Calculated properties

rev-vdW-DF2 gives atomic B on the ferromagnetic Ni(111) surface (2.1 B atoms/nm², most stable site) a vertical offset of B above the highest atoms of the clean substrate of 1.14 Å, a d_min(B–Ni) of 1.86 Å, a net Bader charge of B of 0.15 e and a ΔM_slab of -1.5 μ_B. rev-vdW-DF2 gives the transition state for diffusion of B into the Ni-terminated δ-Ni2Si(100) surface (b < a < c, B at 1.9 atoms/nm², between the surface minimum and the lowest minimum down to 2.15 Å) a vertical offset of B above the highest atoms of the clean substrate of -0.67 Å, a d_min(B–Ni) of 1.86 Å, a d_min(B–Si) of 2.02 Å and a net Bader charge of B of -0.29 e.